Computed values

scandium tin telluride ScSnTe in P4/nmm, at 1 GPa
functional: r2SCAN
lowest zone-center optical phonon frequency (negative if imaginary): 41.06 cm^-1